First-principles data

r²SCAN gives PrCuSi in P63/mmc, No. 194 a CIE 1976 lightness of 64, a CIELAB a* of 12, a b* of 4 and a chroma (C*_ab) of 12.
r²SCAN predicts that ScZrCu6 in Pmm2, No. 25 has a mean ε2 over 800–2500 nm (interband only, no Drude term) of 34.